Crystal  Space group  Method  Result
zinc-blende hafnium monocarbide  F4̄3m  HSE06  theoretical band gap 1.0 eV
AlLu₃O₆  R3̄  PBEsol  volume 12 Å³ per atom